DFT results

With DFT-PBEsol, we obtain for neutral gallium on the titanium site (GaTi) in Ti2Ga [No. 139] (supercell size: 27 atoms) an electronic density of states near the Fermi level (within about 0.4 eV) of 0.846 states/eV per atom.
Calculations on a tin-on-antimony substitution (SnSb) in Sr2Sb [No. 139] (1/10 substitution) with DFT-PBEsol yield a total spin magnetic moment of the cell of 0.999 Bohr magnetons and a largest local magnetic moment (spin contribution) of 0.015 Bohr magnetons.